First-principles data

Within r2SCAN, Y2AsO [R-3m, No. 166] is found to have a magnetic moment of 0.00 μ_B/atom. Ga5Ta2 [P4/mbm, No. 127] was studied in r2SCAN, where its magnetic moment equals 0.00 μ_B/atom. beta-TaLi3O4 [C2/c, No. 15] was studied in r2SCAN, where its magnetic moment equals 0.00 μ_B/atom. Within r2SCAN, Hf3Cu4Si2 [P-62m] is found to have a magnetic moment of 0.00 μ_B/atom. Within r²SCAN+rVV10, HfAsTe [Immm, No. 71] is found to have a magnetic moment of 0.00 μ_B/atom. Within r2SCAN, Ga9Co2Dy3 [Immm, No. 71] (remark: 4f moments left out) is found to have a magnetic moment of 0.00 μ_B/atom. Zr6ON [R32, No. 155] was studied in r2SCAN, where its magnetic moment equals 0.00 μ_B/atom. Within r2SCAN, Ag2GeSeS2 [Cmc21] is found to have a magnetic moment of 0.00 μ_B/atom. Within r²SCAN+rVV10, Sn2In3Ba [P-3m1, No. 164] is found to have a magnetic moment of 0.00 μ_B/atom. PtNi8Ca3 [R-3m, No. 166] was studied in PBEsol (remark: the magnetic order is undecided), where its magnetic moment equals 0.00 μ_B/atom. Within r2SCAN, Dy2CO [I4_1/amd, No. 141] (remark: 4f moments left out) is found to have a magnetic moment of 0.00 μ_B/atom. Within r2SCAN, monoclinic Ga2S3 is found to have a magnetic moment of 0.00 μ_B/atom.